Simulation summary

- CaCu₂Au₁₀ (Fmmm): r²SCAN closest Cu–Au contact distance 2.63 angstrom, minimum Au–Au interatomic distance 2.70 angstrom, closest Ca–Au contact distance 3.17 angstrom
- Sr3O2(PO4) (Cmc21): r²SCAN B/G ratio 2.21, longitudinal elastic wave velocity (vl) 4.92 km s⁻¹, vt 2.61 km s⁻¹, Debye sound velocity vD 2.92 km s⁻¹, Debye temperature 344 K, minimum lattice thermal conductivity 0.89 W/(m·K)